DFT results

crystal; space group; case; theory; wavenumber of the lowest-lying optical phonon at the Brillouin zone centre (negative if imaginary) [1/cm]
hexagonal C₂SiTi; P6₃mc; +2% (0001) biaxial strain, out-of-plane dimension fixed; GGA-PBE; 109.4
InAs (indium arsenide); -; ε_biax = +1.5% in the (110) plane; SevenNet-l3i5 (machine-learned potential); 191.8